DFT results

Within r2SCAN, the (010) surface of CsNC [Amm2] (14.4 Å film) is found to have an E_vac − E_CBM of 1.2 eV.
BCo2 (101) [I4/mcm] (7.9 Å film) was studied in LDA, where its electronic DOS in a window of about ±0.2 eV centered on the Fermi energy equals 1.256 states/eV per atom, its spin polarization near the Fermi level equals -58.10 % and its highest spin moment of any atom equals 1.077 μB.